DFT results

[r2SCAN-D4//ωB97X-D3(BJ)] gas-phase dissociative electron attachment e⁻ + SiH2(nPr) → SiH2⁻ + nPr (remark: not checked against measurements): thermochemical onset at 0 K = 1.37 eV
[r2SCAN+rVV10] Pt substitutional at the Se site of freestanding single-layer 1T-PtSe2: most stable charge state for E_F at midgap = 0.00 e
[RPBE] LuOs2 [P63/mmc] (remark: not checked against measurements): squared Drude plasma frequency (ħω_p)² along a = 9.88 eV², ħ²ω_p² (Drude, E ∥ c) = 25.8 eV²
[r²SCAN] 2H-MoS2 [P63/mmc], substitutional N impurity at the S site neighboring a S vacancy, 2H polytype, at the measured lattice, charge +1, atom: S with 3 Mo at 2.37 to 2.42 Å, 3.3 Å from the defect: ground-state q_Bader(S) = -0.60 e, S Bader charge variation ΔQ with respect to the perfect lattice = 0.03 e
[PBEsol on HSE06 geometries] rutile TiO2 [P42/mnm], O vacancy, charge +1, spin 1/2, about Cs symmetry, nucleus: O with 3 Ti at 1.87 to 2.00 Å, 2.0 Å from the atom with the most spin (remark: the defect's images may have set the spin's place; its structure isn't quite that of the measured centre; the sign means little, as η is near 1): ¹⁷O nuclear quadrupole coupling e²Qq/h = -1.10 MHz
[r2SCAN ΔSCF on r2SCAN+rVV10 geometries] half-monolayer (2×1) phase of O in triply coordinated sites on Mo(110), surface O atom (bonded to 3 Mo, and to Si of the adsorbate; 0.3 Å above the adsorbate-free surface's top heavy atom) beside reacted SiMe3Cl (split into C3H9Si (on O) and Cl (on Mo)), coverage 0.89 per nm² (remark: its lab check passed, but had no case like this; other products may be lower): BE(O 1s) relative to the Fermi edge with single-line experimental calibration = 531.28 eV
[r2SCAN with a full core hole] amorphous multicomponent oxide with In, Ga and Zn cations in a mole ratio of 5:1:6, O atom (neighbours Zn at 1.96 Å (which has 4 O), Ga at 1.99 Å (3 O), Zn at 2.00 Å (4 O), Zn at 2.09 Å (4 O); 3.05 Å from the defect) at an O vacancy (charge 0; the missing O was bonded to 1 In, 1 Ga and 1 Zn; nearest metals Ga at 1.5 Å, Zn at 1.7 Å, In at 2.4 Å, Zn at 3.2 Å and In at 3.7 Å), 1 eV broadening, energy scale calibrated to ZnO's measured peak (remark: such values missed their lab check; a learned potential made the glass): photon energy at which the O K-edge absorption cross section first reaches 0.25 Mb = 532.20 eV, E_centroid (O K-edge XAS, 528–548 eV) = 538.45 eV, X-ray energy at which the O K-edge absorption has its only peak = 536.4 eV
[transition-state theory on rev-vdW-DF2//r2SCAN+rVV10] pristine Ru(0001), reaction Ru(EtCp)2 → C14H17Ru* + H* (by C-H scission; Ru(EtCp)2 = bis(ethylcyclopentadienyl)ruthenium) at a full inhibitor layer of pentanenitrile (bound by BuCN → C5H8N* + ½ H2; 2.5 per nm²), 1.57 nm² cell, gas at 10 Pa (remark: not checked against measurements; an unconfirmed saddle; assumes that the H is carried off; with estimated vibrations): log10 of the net rate per site in s⁻¹ at 150 °C, ignoring competing reactions = -1.8, log10 of the net rate per site in s⁻¹ at 250 °C, ignoring competing reactions = -1.8, log10 of the net rate per site in s⁻¹ at 350 °C, ignoring competing reactions = -1.7
[optB88-vdW//rev-vdW-DF2] the reaction SiBr3Cl* → SiBr2Cl* + Br* on Si-terminated TiSi(210) (axes b < c < a) (remark: the same calculation in rev-vdW-DF2 missed its lab check; the saddle is mainly another motion than the bond's breaking): barrier height from the adsorbed reactant to the transition state = 0.20 eV, E_TS − E(gas-phase reactant) = -0.66 eV
[HSE06] β-Ga2O3, substitutional Cr impurity at the Ga site, charge +1, spin 1, on the Ga site with 6 O at a mean 2.00 Å, about Cs symmetry, nucleus: Ga with 6 O at 1.93 to 2.10 Å, 3.06 Å from the atom with the most spin, mean of 2 alike: ⁶⁹Ga quadrupole coupling constant = 16.4 MHz, EFG asymmetry parameter η = 0.47, spin density integrated over the atom's Voronoi cell = 0.005 electrons, atomic s spin population ρ_s (PAW sphere) = 0.004 electrons, atomic p spin population ρ_p (PAW sphere) = 0.003 electrons
[HSE06-D3(BJ)//r2SCAN+rVV10] hydroxylated monoclinic HfO2(-111), with 2.3 terminal OH and 2.3 bridging OH per nm², reaction O-H* + Mo(NtBu)2(NMe2)2 → O-Mo(NtBu)2(NMe2)* + HNMe2 (first ligand exchange), 1.31 nm² cell (remark: r2SCAN+rVV10 missed its lab check on barriers; no saddle was found; the barrier from the intact adsorbed state is unknown): overall kinetic barrier for reaction and desorption (largest cumulative climb between any state and a later one) = 0.85 eV
[LAK with a full core hole on r2SCAN geometries] amorphous InGaZnO4 of low density (5.53 g/cm³), O atom (of those within 4 Å) whose 1s level changes most at an O vacancy (charge 0) (remark: such values missed their lab check; a learned potential made the glass; some sites may ionize in a larger cell; some sites include a lasting rearrangement of the glass): O K-edge onset (σ = 0.25 Mb, 1 eV broadening, calibrated to expt. ZnO peak, avg. of 16 sites) = 531.80 eV, lowest site-resolved O K-edge NEXAFS onset (16 sites, threshold of 0.25 Mb, spectra broadened by 1 eV and calibrated to the experimental peak of ZnO) = 531.03 eV, oxygen K-edge X-ray absorption threshold, highest of 16 sites, taken where the cross section reaches 0.25 Mb with 1 eV broadening and calibration against the measured peak of ZnO = 532.36 eV, variability (1 SD) of the O K-edge absorption threshold across 16 sites = 0.44 eV, O K-edge XANES onset at 0.25 Mb (mean of the 3 sites with 2 Ga and 1 Zn nearest neighbours, broadened by 1 eV, energy scale aligned to the measured ZnO peak) = 532.22 eV, mean O K-edge absorption onset over the 5 sites bonded to 1 In, 1 Ga and 1 Zn (cross-section threshold 0.25 Mb, 1 eV broadening, calibrated to the measured ZnO peak) = 531.66 eV
[PBEsol] antipolar Pbca phase of HfO2 with 12.5% Ti substitution on the cation sublattice, stress-free, one quasi-random Hf28Ti4O64 cell (remark: not checked against measurements): energy relative to the polar orthorhombic Pca2_1 phase = -12.6 meV per formula unit
[PBEsol] anatase TiO2 with 1 Ga for Ti and 1 Sb for Ti in 8 formula units, lowest arrangement found, stress-free, space group P-42m (remark: not checked against measurements): lowest Γ-point optical phonon frequency (24-atom cell, no LO-TO splitting) = 65 cm^-1, maximum optical phonon frequency at Γ (24-atom cell, LO–TO splitting neglected) = 806 cm^-1
[r²SCAN] water interstitial (H2O or 2 OH) in amorphous In-Ga-Zn oxide of atomic ratio In:Ga:Zn = 1:3:2, charge 0, as two hydroxyls, with O bonded to Ga at 1.89 Å, Zn at 2.00 Å, Zn at 2.28 Å, and O bonded to Ga at 1.94 Å, Zn at 1.99 Å (remark: a learned potential made the glass): harmonic frequency of the defect's highest localized mode with the host clamped = 3687 cm^-1, average Bader charge of those O atoms = -1.29 e
[optB88-vdW//rev-vdW-DF2] Si3H8_ad → SiH3SiH2SiH2_ad + H_ad on IrSi (011) (Si-terminated, axes b < a < c) (remark: the same calculation in rev-vdW-DF2 missed its lab check; it probably has a faster way to split; no saddle was found on the path): proposed-path barrier height above the adsorbed initial state = 0.03 eV, E_a,app along the proposed path (gas-phase reactant as reference) = -0.60 eV
[r2SCAN+rVV10] SF6 adsorbed on silicon (100)-(2×1) terminated with one Cl per dimer atom, coverage 0.85 per nm², intact (remark: not checked against measurements): E_ads (negative for stable adsorption) = -0.19 eV
[LAK on r2SCAN geometries] tin-doped InAs (F-43m) with a dopant concentration of 2.8×10²⁰ atoms/cm³ (1.56% of the indium replaced), periodic array of neutral dopants, at the undoped r2SCAN+rVV10 lattice, no spin-orbit coupling (remark: the same calculation in HSE06 missed its lab check; the Fermi level is uncertain; the sampled k-points may miss some valleys): E_F − E_VBM = 1.618 eV, increase in the optical absorption threshold energy = 1.110 eV
[rev-vdW-DF2 on r2SCAN+rVV10 geometries] single Au atom on free-standing ML 1H-WS2 with an in-plane S divacancy, both vacancies in the top face at adjacent sites (remark: not checked against measurements): through-layer migration barrier for an atom landing on the upper face, relative to its landing site = 5.68 eV, crossing barrier from the lower face to the upper face, with the landed adatom as initial state = 3.75 eV
[optB88-vdW//rev-vdW-DF2] NiF2(ads) on NiSi(111) with Ni/Si termination (remark: the same calculation in rev-vdW-DF2 missed its lab check; some starts fell apart, so it may be short-lived): adsorption energy (negative values indicate binding) = -4.37 eV, formation energy E_f with respect to solid nickel and gaseous HF and H2 = -2.00 eV
[r2SCAN + transition-state theory with r2SCAN vibrations] atomic Rh(ads) on the Rh/Si-terminated (010) plane of MnP-type RhSi, ideal cut (remark: this method missed its lab check on pure metals' adatoms): log10 of the single-defect diffusivity in the [100] direction in cm² s⁻¹ at 300 °C = -12.1, log10 of the surface mass-transport diffusivity δD (cm³/s) at 100 °C along [100], stoichiometric crystal = -30.4, log10 of the surface mass-transport diffusivity δD (cm³/s) at 300 °C along [100], stoichiometric crystal = -23.4, log10 of the surface mass-transport diffusivity δD (cm³/s) at 400 °C along [100], stoichiometric crystal = -21.4
[HSE06] wurtzite GaN [P63mc], Ge on N's site, charge 0, spin 1/2, about C1 symmetry, nucleus: Ga with 3 N at 1.93 to 1.96 Å and 1 Ge at 2.26 Å, 2.26 Å from the atom with the most spin: ⁶⁹Ga quadrupole coupling constant = 9.85 MHz, EFG asymmetry parameter η = 0.21, spin density integrated over the atom's Voronoi cell = 0.038 electrons, atomic s spin population ρ_s (PAW sphere) = 0.002 electrons, atomic p spin population ρ_p (PAW sphere) = 0.018 electrons, d contribution to the site's PAW-sphere spin magnetisation = 0.008 electrons
[r2SCAN+rVV10] a free-standing (001) film of 8 cation layers cut from polar orthorhombic (Pca21) ZrO2, polar axis c, in-plane lattice relaxed, with areas as cut, bare, faces named by its polarization as cut (remark: this method missed its lab check; the film left that phase as it relaxed, and what it became depends on the search): Δd_7,8/d_bulk (cation layers counted from the positive-polarization face) = 3.4 %
[TASK on r2SCAN+rVV10 geometries] orthorhombic (Pca2_1) HfO2(001) ferroelectric capacitor with O-terminated IrO2(100) electrodes at zero bias, 8 cation planes thick, rutile IrO2 strained to fit the film, abrupt single-domain model, polarization counted from cubic fluorite (remark: not checked against measurements; the electrode is strained by up to 5.1%; the film became distorted at an interface): electric field in the film perpendicular to the interfaces (positive in the polarisation direction) = -11.8 MV/cm
[HSE06] 2H-MoSe2, substitutional Na impurity at the Mo site (remark: this charge state isn't settled): shortest Na–Se bond length, q = 0 = 2.67 Å, Δr(Na) from the lattice site, q = 0 = 0.05 Å, shortest Na–Se bond length, q = -1 = 2.67 Å, Δr(Na) from the lattice site, q = -1 = 0.01 Å, shortest Na–Se bond length, q = -2 = 2.66 Å, Δr(Na) from the lattice site, q = -2 = 0.02 Å
[r2SCAN+rVV10] bare InAs(110), reaction SiMe3(NMe2) → SiMe3* + NMe2* (dissociative adsorption), 1.57 nm² cell: q_Bader of the reacting In atom at the TS = 0.95 e, q_Bader of the reacting As atom at the TS = -0.88 e, q_Bader of the reacting Si atom at the TS = 2.68 e, q_Bader of the reacting N atom at the TS = -1.25 e
[r2SCAN on HSE06 geometries] β-Si3N4 [P63/m], substitutional B impurity at the Si site neighboring a substitutional B impurity at the Si site, charge -1, spin 1/2, about Cs symmetry, nucleus: Si with 4 N at 1.73 to 1.76 Å, 3.28 Å from the atom with the most spin, mean of 4 alike (remark: the isotropic part lacks core polarization): ²⁹Si isotropic hyperfine coupling constant = 3.19 MHz, A_dip(²⁹Si) (A∥ = A_iso + 2A_dip) = -0.56 MHz
[r2SCAN+rVV10//rev-vdW-DF2] CH2CH* → CH2* + CH* on Si-terminated CoSi2(111) (remark: not checked against measurements): reaction energy for separately adsorbed reactants and products = 0.92 eV
[rev-vdW-DF2] Co(CO)3(ads) on CoAl(110) with Al/Co termination: sum of net atomic Bader charges over the adsorbate = -1.02 e, adsorption-induced work function change at a coverage of one adsorbate per 0.91 nm² = 0.83 eV, highest harmonic vibrational frequency of the adsorbate = 2012 cm^-1
[r²SCAN] O vacancy near the interface of monoclinic-phase HfO2(001) on an amorphous SiO2 layer, 2.5 Å into the monoclinic HfO2 from interface 1, total charge 0, reaction: among the atoms of the O vacancy + H2, a step that breaks Hf-H and forms Hf-H and Hf-H (remark: one path at one site in one model; a more direct path may be much lower; the start was held apart, and is no minimum; a doubtful saddle; no saddle lies above both ends; not checked against measurements): forward activation energy = 0.00 eV
[B2GP-PLYP-D3(BJ)//ωB97X-D3(BJ)] dissociation of SiOCl(OH) into SiCl(OH) and O in the gas phase (remark: not checked against measurements): BDE at 0 K = 5.54 eV
[r2SCAN with spin–orbit coupling + Boltzmann transport with a constant mean free path] Heusler Au2ZrIn [Fm-3m], r2SCAN structure (remark: not checked against measurements): relative resistivity change in a transverse magnetic field (orbital effect, averaged over three axes, B times mean free path of 100 T nm) = 0.30 %, relative resistivity change in a transverse magnetic field (orbital effect, averaged over three axes, B times mean free path of 1000 T nm) = 7.0 %, longitudinal orbital MR (three-axis average, field × mean free path = 100 T nm) = 0.24 %, longitudinal orbital MR (three-axis average, field × mean free path = 1000 T nm) = 5.9 %